| Formula | System | Method | Remark | Net spin on the atom (in its Voronoi cell) [electrons] |
|---|---|---|---|---|
| zinc-blende SiGe | manganese dopant on a silicon site (MnSi), an ordered alloy, charge +1, spin 1, about Td symmetry, nucleus: Si with 4 Ge at 2.40 Å, 6.8 Å from the atom with the most spin, mean of 12 alike | DFT-HSE06 | may be spin-contaminated | -0.001 |